First-principles data

CuNi2 in P-3m1, No. 164 | r2SCAN+SOC | net magnetic moment μ 0.41 μB per atom
GdKSeS in P2/m, No. 10 | DFT-r2SCAN (remark: doubtful: it includes the strain energy of another functional's geometry) | ΔE_f -2.07 eV per atom
TaSi in Pnma, No. 62 | SCAN | calculated energy band gap 0.00 eV
Ag3Mg3Pt2 in R-3m, No. 166, superlattice with a 2 + 2 repeat | DFT-PBEsol | reflectance (589 nm) 70.55 % | n at 589 nm 1.313 | k at 589 nm 3.534 | n at 193 nm 1.069 | k at 193 nm 1.429